Simulation summary

Compound & Symmetry & System & Method & Remark & Result \\
\hline
CaCu2Al & P63/mmc & - & PET-OMAD-S (machine-learned potential) & - & V/N 18.7 Å³ per atom \\
AgZn2Ga (11-20) surface & R3m & 5.8 Å film & PET-MAD-S 1.6 (machine-learned potential) & - & surface energy γ 0.75 J/m^2 \\
Ag5Se4 (101) surface & I4/m & 11.8 Å film & HSE06 & doubtful: it includes the strain energy of another functional's geometry & surface energy γ 0.05 J/m^2 \\
In2PSb & P3m1 & point defect V_In^{×} (site 5 of 6), 36-atom cell, from the pure elements & PET-OMat-S+D3(BJ) (machine-learned potential) & - & E_form 1.12 eV \\